Calculated properties

formula  symmetry  functional  remark  highest phonon wavenumber at q = 0 (without LO–TO splitting) [cm⁻¹]
ZnSiO3  Amm2  SOGGA  without LO-TO splitting  983
hexagonal strontium nickelate  -  GGA-PBEsol  without LO-TO splitting  669